Compound, Symmetry, Functional, Remark, Hole mass (harmonic mean over directions) [m_e]
Cs2 F1 H5 Mn1, I4mm, DFT-PBE, doubtful, 3.189